Computed values

[ωB97M-V/SMD//B3LYP-D4] breaking of the Sn-O bond in a cluster model of SnO2, Sn(OH)F2-OSn(OH)3, on reaction with F⁻ in the aqueous phase, 3 additional explicit water molecules, 1 M etchant, pathway in which the metal first binds the incoming group (remark: this method missed its lab check; includes the metal's uptake of water; the metal may hold too few waters; forms with a further bridge, which can be much lower, were left out): Gibbs free energy of the reactant complex relative to the separated reactants at 25 °C = -129.4 kJ/mol, G(intermediate) − G(separated reactants) at 25 °C (bond intact, new non-aqua ligand on the metal) = -177.7 kJ/mol, G_rel(TS2) at 25 °C (Sn–O bond rupture, isolated reactants = 0) = -109.2 kJ/mol, free energy of the product complex with respect to the isolated reactants at 25 °C = -134.4 kJ/mol